## α-quartz SiO2 (space group P3221), Pd on Si's site, in the growth that favours it most, with chemical potentials relative to the elements of -0.08 eV for Pd and -6.86 eV for Si
r²SCAN with HSE06 band edges results
remark: not converged with the cell's size; not checked against measurements
formation energy with Fermi level at valence band top (charge +2): 3.39 eV
formation energy with Fermi level at valence band top (charge +1): 3.52 eV
formation energy with Fermi level at valence band top (charge 0): 4.89 eV
formation energy with Fermi level at valence band top (charge -1): 8.00 eV
formation energy with Fermi level at valence band top (charge -2): 13.41 eV
formation energy with Fermi level in mid gap: 4.11 eV

## regular Si-Si bond near the SiO2/Si(001) interface, 0.2 Å into the amorphous SiO2 from interface 2, total charge 0, reaction: Si-Si + NH3 → Si-NH2 + H-Si
r²SCAN+rVV10 + transition-state theory with a kT/h prefactor results
remark: one path at one site in one model; the bonds that change differ from those named; not checked against measurements
log10 of the zero-point-corrected forward rate per second (at 125 °C): -21.5
log10 of the zero-point-corrected forward rate per second (at 400 °C): -7.2
log10 of the zero-point-corrected reverse rate per second (at 125 °C): 3.6
log10 of the zero-point-corrected reverse rate per second (at 400 °C): 7.7